Calculated properties

2H-MoSe2 (space group P63/mmc) with Nb replacing 3.12% of the Mo atoms (5.0×10²⁰ cm⁻³), bulk layered crystal, periodic array of neutral dopants, at the undoped r2SCAN+rVV10 lattice, no spin-orbit coupling by TASK on r2SCAN+rVV10 geometries (remark: not checked against measurements; the sampled k-points may miss some valleys) -> Fermi level below the valence band edge (undoped host with as many holes in jellium) 0.253 eV
the gas-phase dissociative electron attachment e⁻ + C2HF → C2F⁻ + H, parent molecule: fluoroacetylene by r2SCAN-D4//ωB97X-D3(BJ) (remark: not checked against measurements) -> thermochemical threshold energy at 0 K 2.51 eV
product complex of the gas-phase reaction Hf(CH3)2Cp2 + Si(NH2)4 → Hf(NHSi(NH2)3)(CH3)2Cp + CpH, singlet; second reactant: a molecular model of an amino group; surface modeled: silicon nitride by PW6B95-D3(BJ)//ωB97X-D3(BJ) (remark: not checked against measurements) -> enthalpy at 298 K relative to the separated reactants 23.9 kJ/mol
polar Pca2₁ Hf0.5Zr0.5O2 containing Ca on 3.12% of cation sites together with compensating O-site vacancies on 1.56% of O sites, (001) film at -2% biaxial strain, one quasi-random Zr16Hf15CaO63 cell, single domain, axis 1 the long one and 3 along the polarization as counted from fluorite by LDA (remark: not checked against measurements; functionals disagree widely) -> piezoelectric constant e33 -0.96 C/m²
TaF5 on clean Si(100)-p(2×2) with buckled dimers, coverage 0.85 per nm², intact by ωB97M-V//r2SCAN+rVV10 (remark: the same calculation in r2SCAN+rVV10 missed its lab check; partly dissociated, with a bond stretched by over 18%; counts from the monomer, though the vapour can be largely dimers) -> adsorption energy (negative if bound) -1.92 eV
the gas-phase dissociation SiMe3(OAc) → SiMe2(OAc) + CH3 by PBE0-D3(BJ)//ωB97X-D3(BJ) (remark: not checked against measurements) -> bond dissociation energy at 0 K 3.81 eV
elementary step SiF2I2* → SiFI2* + F* on the Si-terminated (011) surface of MnP-type RhSi (axes b < a < c) by r2SCAN+rVV10//rev-vdW-DF2 (remark: not checked against measurements) -> reaction energy (each species adsorbed separately) -1.43 eV
V_O near the a-Al2O3/a-InGa3Zn2O8 interface, 3.9 Å into the amorphous InGa3Zn2O8 from interface 2, at a site bonded to 2 Ga + 1 Zn by TASK (remark: one site in one model; a metastable level in HSE06; the same calculation in HSE06 missed its lab check) -> transition level above valence band of amorphous InGa3Zn2O8 (+1/0) 1.09 eV
the gas-phase dissociative ionization e⁻ + ZnH(NHtBu) → Zn(NHtBu) + H⁺ + 2 e⁻ by r2SCAN-D4//ωB97X-D3(BJ) (remark: not checked against measurements) -> thermochemical threshold energy at 0 K 17.01 eV
single Ta atom on freestanding pristine hexagonal bilayer SiO2, where it lands, in a periodic sheet of 84 atoms by HSE06+rVV10 on r2SCAN+rVV10 geometries -> highest filled level relative to the vacuum (on the atom's side) -4.35 eV, lowest empty level relative to the vacuum (on the atom's side) -2.58 eV
CH3CNCH3 adsorbed on the Al/Ni termination of NiAl(110) by optB88-vdW//rev-vdW-DF2 (remark: the same calculation in rev-vdW-DF2 missed its lab check) -> formation energy (against CH4(g), NH3(g) and H2(g)) 2.62 eV
gas-phase dissociative ionization e⁻ + HfMeF3 → HfMeF2 + F⁺ + 2 e⁻ by B2GP-PLYP-D3(BJ)//ωB97X-D3(BJ) (remark: not checked against measurements) -> thermochemical threshold energy at 0 K 24.49 eV
(Ca, Ge)-codoped w-GaN with Ca on 16.7% and Ge on 16.7% of cation sites, stress-free, one quasi-random Ga32Ca8Ge8N48 cell by LDA (remark: the same calculation in r2SCAN+rVV10 missed its lab check) -> optical permittivity perpendicular to c 6.00, optical permittivity along c 6.11
gaseous As(NH2), name: amidoarsenic by ωB97X-D3(BJ) (remark: a ground state's spin is unsure) -> harmonic wavenumber (mode 1 of 6 in ascending order) 453 cm-1, harmonic wavenumber (mode 2 of 6 in ascending order) 715 cm-1, harmonic wavenumber (mode 3 of 6 in ascending order) 829 cm-1, harmonic wavenumber (mode 4 of 6 in ascending order) 1572 cm-1, harmonic wavenumber (mode 5 of 6 in ascending order) 3564 cm-1, harmonic wavenumber (mode 6 of 6 in ascending order) 3666 cm-1
amorphous InGaZnO4 generated with a cooling rate of 3 K/ps, O atom (bonded to 2 In and 1 Ga; 2.89 Å from the defect) at an O vacancy holding two H (charge +2; as one H on metal and a hydroxyl; the missing O was bonded to 2 In and 1 Zn; nearest metals In at 2.1 Å, Zn at 2.1 Å, In at 2.2 Å, Ga at 2.9 Å and Zn at 3.4 Å) by r2SCAN (remark: such values missed their lab check; a learned potential made the glass) -> quadrupole coupling C_Q of ¹⁷O 4.98 MHz, field-gradient asymmetry η 0.41
bare (0001)-oriented cobalt surface, surface Co atom (bonded to 9 Co, and to 2 Si of the adsorbate; 0.1 Å above the adsorbate-free surface's top heavy atom) beside reacted Si2Cl6 (split into Cl3Si2 (on Co) and 3 × Cl (on Co)), coverage 1.19 per nm² by r2SCAN ΔSCF on r2SCAN+rVV10 geometries (remark: its lab check passed, but had no case like this; other products may be lower; about the mean of a spin-split line) -> core-level Co 2p3/2 binding-energy shift (relative to the substrate's own line) -0.03 eV, initial-state part of the Co 2p3/2 shift (relative to the substrate's own line) -0.14 eV, final-state (screening) part of the Co 2p3/2 shift (relative to the substrate's own line) 0.11 eV
SrNi3Ge2 (space group #194), (10-10) top surface, current along [-12-10], single crystal with fully diffuse surfaces by r2SCAN + a Boltzmann size-effect model (remark: not checked against measurements; its bulk resistivity comes from a calculation that missed its lab check) -> thin-film resistivity at 295 K (5 nm thick) 19.9 μΩ cm, thin-film resistivity at 295 K (10 nm thick) 14.1 μΩ cm, thin-film resistivity at 295 K (20 nm thick) 11.1 μΩ cm
H-terminated Si(001)-(2×1) apart from the reaction site, with one subsurface P atom directly below the reaction site, reaction SiHCl3(g) → SiHCl2* + Cl* (dissociative adsorption) at the two atoms of one dimer (bare Si and bare Si), 2.36 nm² cell by r2SCAN+rVV10 (remark: this method missed its lab check on barriers) -> activation barrier (from the adsorbed state) 0.26 eV, transition-state energy (relative to the separated reactants) -0.11 eV, reverse barrier 1.40 eV, overall barrier (largest rise from any state to a later one) 0.26 eV
S at the Σ7 (321)[-111] symmetric tilt grain boundary in fcc Cu, one solute atom per 0.96 nm² by PBEsol (remark: only its sign in r2SCAN was checked against measurements) -> Rice-Wang change in the work of separation per solute atom (negative if embrittling) (solute at its most stable site on either fracture surface) -1.35 eV
gaseous Co(O)H⁺, quartet, rearranged, cation of: hydridooxocobalt by ωB97X-D3(BJ) -> harmonic wavenumber (mode 1 of 3 in ascending order) 646 cm-1, harmonic wavenumber (mode 2 of 3 in ascending order) 785 cm-1, harmonic wavenumber (mode 3 of 3 in ascending order) 3816 cm-1
free-standing Hf0.5Zr0.5O2 slab (parent phase: non-polar orthorhombic Pbcn, orientation: (001), cation layers: 4), indexed on a 5.0 × 5.7 × 5.2 Å cell, Hf and Zr in alternate planes, bare by one-shot HSE06 on r2SCAN+rVV10 orbitals and geometries (remark: not checked against measurements; the k-mesh can miss a band edge) -> electron affinity (from the bulk band edge, mean of both faces) 1.96 eV
alpha-quartz SiO2 (space group #154), B at the Si position (B_Si), net spin 2 μB at charge +1 and 1 μB at charge 0, in a metastable form at charge 0 by r2SCAN (remark: the same atoms are lower as another defect; one charge would lose its carrier to a band; such energies were too low in their lab check) -> vertical emission energy if radiative (electron capture at charge +1) 6.09 eV, vertical photoionization energy (hole release from charge +1) 0.52 eV
the first intermediate in the aqueous cleavage of the Si-O bond of Si(NH2)2(OH)-OSiH3 (a cluster model of silicon oxynitride) by H3PO4, 3 further explicit waters, etchant at 1 mol/L, associative path; at this point: adduct by ωB97M-V/SMD//B3LYP-D4 -> Si-O Wiberg bond order (bond to the leaving group) 0.68, intrinsic atomic orbital charge on the central Si 1.81 e, intrinsic atomic orbital charge on the leaving O -1.02 e
CNH2/Ru(10-15) adsorption system by r2SCAN+rVV10//rev-vdW-DF2 (remark: the same calculation in rev-vdW-DF2 missed its lab check) -> formation energy (against CH4(g), NH3(g) and H2(g)) 0.44 eV
solid Al(iPr-guan)3, molecular crystal, space group P-1, 2 formula units per primitive cell, hypothetical packing copied from the In analogue by rev-vdW-DF2 (remark: this method missed its lab check on differences between like compounds; melting and decomposition are ignored; this method overstates metal-organics' vapor pressures, on average over tenfold; this functional's sublimation energies depend on the pseudopotentials) -> log10 of the vapor pressure in Pa (25 °C) -8.5, log10 of the vapor pressure in Pa (200 °C) 0.9, log10 of the vapor pressure in Pa (250 °C) 2.5, log10 of the vapor pressure in Pa (300 °C) 3.7, sublimation temperature at a vapor pressure of 1 Torr 512 K
Heusler Ni2ZrGa, r2SCAN structure by r2SCAN + SOC + Boltzmann transport with a constant mean free path (remark: not checked against measurements; the lattice has imaginary phonons at 295 K in one or more functionals) -> transverse orbital magnetoresistance Δρ/ρ (averaged over three axes, with field times mean free path at 100 T nm) 1.3 %, transverse orbital magnetoresistance Δρ/ρ (averaged over three axes, with field times mean free path at 1000 T nm) 40 %, longitudinal orbital magnetoresistance Δρ/ρ (averaged over three axes, with field times mean free path at 100 T nm) 0.92 %, longitudinal orbital magnetoresistance Δρ/ρ (averaged over three axes, with field times mean free path at 1000 T nm) 16 %
gas-phase reaction SeI → Se + I by ωB97M(2)//PBE0-D3(BJ) (remark: spin-orbit coupling is treated only roughly) -> bond dissociation enthalpy at 298 K 188.7 kJ/mol
H/W(110) with 14.2 H atoms nm⁻² adsorbed on the originally clean surface, reaction H(g) → H(surface), 0.85 nm² cell by rev-vdW-DF2//r2SCAN+rVV10 (remark: r2SCAN+rVV10 missed its lab check) -> mean reaction energy (from zero up to this coverage) -3.14 eV
CH3CH2CH2CH3 adsorbed on Si-terminated hexagonal MoSi2(10-11) by rev-vdW-DF2 -> C-C bond length within the adsorbate 1.53 Å
excess oxygen atom in a-TaC, mean over cells, without zero-point energy by RPBE on rescaled r2SCAN geometries (remark: not checked against measurements; the glass itself settled at a site, which makes this unsure; a most stable site has a host atom moved to another place, and a lower one may have been missed; a learned potential made the glass) -> solution energy at the most stable site (per atom, from triplet O2 gas) -3.18 eV
amorphous multicomponent oxide with In, Ga and Zn cations in a mole ratio of 2:1:1, O atom (bonded to 4 In at 2.10 to 2.41 Å), defect-free, quenched sample 5 by LAK on r2SCAN geometries (remark: such values missed their lab check; a learned potential made the glass) -> quadrupole coupling C_Q of ¹⁷O 1.61 MHz
Ti5Si3 (space group #193), Ti interstitial (Ti_i) by PBEsol (remark: not checked against measurements; its lowest form is Ti on Si's site plus Si interstitial) -> effective formation energy (stoichiometric crystal at 300 °C) 2.45 eV, binding energy (positive if they attract) (Ti on Si's site and Si interstitial) 0.44 eV